[r2SCAN] monoclinic BaO10Sc2Si3 (P2_1/m, no. 11): formation energy = -3.4 eV/atom
[r2SCAN] cubic antiperovskite BiCa3N: formation energy = -1.2 eV/atom
[HSE06] delafossite AgLuO2 (R-3m, no. 166): formation energy = -2.3 eV/atom
[r2SCAN+rVV10] monoclinic AsTe5Zr4 (C2/m, no. 12): formation energy = -1.1 eV/atom
[r2SCAN+U] monoclinic AsCrNaO5 (C2/c, no. 15): formation energy = -1.9 eV/atom
[r2SCAN+rVV10] rhombohedral La6O12W (R-3, no. 148): formation energy = -3.6 eV/atom [experiment: La6O12W (phase not stated): formation enthalpy -6412 kJ/mol]
[LDA] HfCrSi (Pnma): formation energy = -0.6 eV/atom
[r2SCAN] trigonal Hf3N2 (P-3m1, no. 164), ISPIN = 1: formation energy = -1.5 eV/atom
[r2SCAN+D4] hexagonal SbCl5 (antimony pentachloride) (P6_3/mmc, no. 194): formation energy = -0.9 eV/atom
[r2SCAN] cubic Al5CdO8 (F-43m, no. 216): formation energy = -2.7 eV/atom
[HSE06+D3] rhombohedral CsBrF6 (cesium hexafluorobromate) (R-3, no. 148): formation energy = -1.5 eV/atom
[r2SCAN] W (Pm-3n): formation energy = 0.1 eV/atom